Computed values

PBEsol run on ordered In0.75Ga0.25P0.75As0.25 (space group Amm2, #38), Ti-for-Ga substitution (TiGa), 1 of 4 replaced (remark: doubtful: the moment doesn't fit the electron count, so bands are partly filled on this k-mesh) finished: net magnetic moment of the simulation cell (spin only) = 0.889 μ_B, largest atomic spin magnetic moment = 0.626 μ_B
PBEsol run on zinc metatitanate (space group Cmc2_1, #36), (0 1 0) slab, film thickness 13.7 Å finished: E_vac − E_CBM = 3.92 eV
r2SCAN run on Al1 Ca1 In1 S4 (space group Cmcm, #63), neutral H interstitial (H(i)), 28-atom supercell, elemental reference states finished: energy of formation = 1.35 eV
PBEsol run on CdZn7S6Se2 (space group P3m1), neutral Zn vacancy (site 4 of 7), 48-atom cell (remark: doubtful: the moment doesn't fit the electron count, so bands are partly filled on this k-mesh) finished: net magnetic moment of the simulation cell (spin only) = 0.725 μ_B, largest atomic spin magnetic moment = 0.077 μ_B
PBEsol+D3 run on Bi2In2Sb2Te9 (space group Cm), sheet, 2 layers finished: calculated smallest direct gap = 0.262 eV
PBEsol run on In3 Sn3 Y10 (space group P-62m, #189), neutral In vacancy (VIn), 32-atom supercell, elemental reference states finished: energy of formation = 2.36 eV
rVV10 run on ordered MoS1.25Se0.5Te0.25 (space group Pm, #6), free-standing 2D crystal, 1L finished: energy of cleavage = 0.45 J m⁻²
LDA run on tetragonal SiS2 (space group I-42d), Mo substituting for Si, 1 in 8 finished: calculated maximum gap around the Fermi energy = 1.446 eV, calculated occupied-unoccupied gap = 0.078 eV
HSE06 run on ordered In0.75Ga0.25Sb0.5As0.5 (space group Amm2, #38) finished: E_f = -0.22 eV/atom
optPBE-vdW run on Ag1 Au3 Zn4 (space group R-3m, #166), (11-20) slab, film thickness 4.4 Å finished: electronic density of states near the Fermi level (within about 0.2 eV) = 0.360 states/eV per atom
HSE06 run on stannite copper cadmium tin selenide (remark: doubtful) finished: calculated maximum gap around the Fermi energy = 0.609 eV [experiment: band gap 0.94 eV (stannite, direct)]
PBE0 run on cubic strontium titanate, Zn-for-Ti substitution (ZnTi), 1 of 8 replaced (remark: doubtful: a hybrid seldom loses a moment, so this one has probably kept a false state from its start) finished: calculated occupied-unoccupied gap = 0.000 eV, net magnetic moment of the simulation cell (spin only) = 0.000 μ_B, largest atomic spin magnetic moment = 0.009 μ_B
HSE06 run on Ag1 Cu1 I4 Mg1 (space group I-4, #82) finished: θD from the mean sound velocity = 122.0 K
HSE06 run on Ir1 Mn2 Si1 (space group F-43m, #216), (1 1 0) slab, film thickness 4.1 Å finished: total magnetic moment per atom = 2.24 μB per atom
HSE06 run on Ir1 O3 Sr2 (space group Immm, #71) finished: electronic density of states near the Fermi level (within about 0.2 eV) = 0.223 states/eV per atom
PBEsol run on Ge1 Hf1 O8 Si2 (space group Cmm2, #35), N-for-O substitution (NO) (next to 1 Ge, 1 Hf and 1 Si), 1 of 16 replaced finished: net magnetic moment of the simulation cell (spin only) = 1 μ_B, largest atomic spin magnetic moment = 0.539 μ_B